formula; space group; case; functional; remark; result
AlGaAsSb; #156; Bi-on-Sb substitution (next to 4 Ga), 1 in 9; PBE0; -; computed gap between the highest occupied and lowest unoccupied levels 0.957 eV
Ta2ZrSiC4; #156; -; r2SCAN-L; -; computed E_g 0.0 eV
Cu9SbAs2S12; #121; P-on-As substitution, 1 in 4; LDA; doubtful: it includes the strain energy of another functional's geometry; substitution energy E_sub -0.6 eV
Mo4NbTa3; #123; Zr-on-Ta substitution (site 3 of 3), 1 in 12; PBEsol; -; substitution energy E_sub 0.6 eV
AuAgBa2As2; #187; (11-20)-oriented surface, 9.1 Å film; r2SCAN; -; E_surf 0.7 J m-2
Au3Ba6Sb2As; #71; -; optB88-vdW; -; computed E_g 0.6 eV
La2Sb; #62; -; r2SCAN+D4+SOC; -; density of states N(E) averaged over approximately E_F ± 0.4 eV 1.025 states/eV per atom
Nb4B2SnAs; P-6m2; (11-20) surface, 8.3 Å film; SOGGA; doubtful: it includes the strain energy of another functional's geometry; E_surf 2.8 J m-2
SrNi2As2O8; R-3; -; evGW0@r2SCAN; -; "computed largest energy gap near the Fermi level 4.774 eV; computed gap between the highest occupied and lowest unoccupied levels 4.774 eV"
Fe3As; #221; (111)-oriented surface, 8.3 Å film; MACE-MPA-0 (machine-learned potential); -; E_surf 1.1 J m-2
Ge3Se2Te; #11; (010)-oriented surface, 10.1 Å film; HISS; -; computed smallest direct gap 1.063 eV
GaZn2Sc3; #123; (110)-oriented surface, 4.7 Å film; r2SCAN; -; E_surf 1.4 J m-2
Mg4ZrNb3N8; R-3m; -; PBEsol; -; density of states N(E) averaged over approximately E_F ± 0.4 eV 0.276 states/eV per atom
Bi3Ba4KO; #69; Y-on-Ba substitution, 1 in 16; PBEsol; doubtful: a missing or small moment may come from starting with too little spin, or none; computed gap between the highest occupied and lowest unoccupied levels 0.000 eV
RbCsH2Br3Cl; #5; -; PBEsol; -; volume 31 Å^3/atom
NiAs-type TiSe; P63/mmc; Ag substituting for Ti, 1 in 18; mBEEF; -; density of states N(E) averaged over approximately E_F ± 0.4 eV 0.730 states/eV per atom
AuZrGe2; #123; Pd-on-Au substitution, 1 in 8; r2SCAN; -; substitution energy E_sub -0.8 eV
NiAu6Cu5; Immm; -; PBEsol; -; volume 14 Å^3/atom
Ir2CuZn5; I4/mmm; Ag substituting for Zn (next to 2 Cu, 4 Ir and 6 Zn), 1 in 20; r2SCAN; -; "lattice parameter along the a axis 5.356 Å; lattice parameter c 7.473 Å; average distance from the dopant site to its 12 nearest neighbors 2.700 Å; ΔV/V (per-atom volumes) 0.816 %"
Mo4S2SeTe5; #156; neutral Mo monovacancy (site 3 of 4), 36-atom cell; r2SCAN+rVV10; -; "average outward movement of the atoms coordinating the defect site 0.011 Å; maximum host-atom displacement 0.214 Å"
MnCuBaSe3; #63; (110)-oriented surface, 3.8 Å film; HSE06; -; computed E_g 0.4 eV
Ti3W2Zn; P4/mmm; -; HLE17; -; density of states N(E) averaged over approximately E_F ± 0.2 eV 1.279 states/eV per atom
La4Te2SeS; #10; -; HSE06; -; B_0 67 GPa
In4P2AsSb; P3m1; (11-20) surface, 10.7 Å film; PBEsol; -; conduction band minimum below the vacuum level 4.1 eV